Calculated properties

Formula, Symmetry, System, Theory, Remark, Result
In3AlAs4, "P-43m, #215", Pt atom occupying an In lattice site, "r2SCAN+rVV10, against HSE06's band edges", -, donor ionization energy ΔE_D from the conduction band edge 0.67 eV; E_A − E_V 0.65 eV; depth ΔE of the deepest defect level from the closer of E_c and E_v 0.38 eV; defect luminescence band maximum 0.47 eV; classical capture barrier 0.30 eV
Ca2Pt4As2P, "I-4m2, #119", -, r²SCAN, -, volume 19 Å3/atom
(112)-oriented BaCaTe4 surface, "P4/nbm, #125", -, r2SCAN+rVV10, -, surface energy 0.5 J m⁻²
PbGe2I6, "R-3m, #166", Ga in an interstitial position, the study of a defect in DD-RSH-CAM (with r2SCAN+rVV10's lattice and size correction), -, E_C − E_D (DD-RSH-CAM) 0.63 eV; DD-RSH-CAM acceptor transition level of the defect relative to the valence band maximum 2.16 eV; deepest defect level from the nearest band edge (DD-RSH-CAM) 1.03 eV
Mg2GaPN4, "Pmn2_1, #31", -, DD-r2SCANH with spin-orbit coupling, -, energy by which the lowest direct gap exceeds the band gap with the DD-r2SCANH functional 0.00 eV
(001)-oriented YScZr8N10 surface, "P4/m, #83", slab: large, r²SCAN, -, E_ads(O) from r2SCAN -1.556 eV
AsSeS5, "P1, #1", -, "derived from HSE06, and from the study of self-trapping (r2SCAN+rVV10, with the carrier's self-interaction removed), with any spin-orbit correction", -, computed band gap (including any spin-orbit correction) minus the self-trapped hole level depth 2.55 eV
Mg3MnO4, "I4/mmm, #139", -, r2SCAN+U, -, volume 10 Å3/atom
Sb2TeS2, R3m, -, HSE06, -, computed bandgap 1.1 eV
MoIn31P32, P-43m, -, HSE06, -, computed bandgap 0.7 eV
Ni5Cu4, "I4/mmm, #139", -, r²SCAN, -, computed bandgap 0.0 eV
(111)-oriented Mg4Rh7As6 surface, "Im-3m, #229", -, RPBE, -, "RPBE E_ads(H2, molecular) -0.09 eV"
AgAlTeSe, I212121, -, r2SCAN+rVV10, -, crystallographic density D_x 5.22 g/cm³; energy above the lowest-energy combination of other phases 27 meV per atom; cohesive energy 3.57 eV atom⁻¹
LuCuAl, Imma, -, r²SCAN, -, E_form of the lowest-energy stoichiometric antisite pair 0.03 eV
Ag8Cu8Hg8Ge7VS32, "I-4, #82", -, r²SCAN, the magnetic order is undecided, largest atomic magnetic moment 1.00 μB; magnetization 0.01 T; ferromagnetic stabilization energy relative to the lowest competing magnetic order 0.0 meV per magnetic atom
HfVO4, "C2/m, #12", -, HSE06, -, computed bandgap 3.2 eV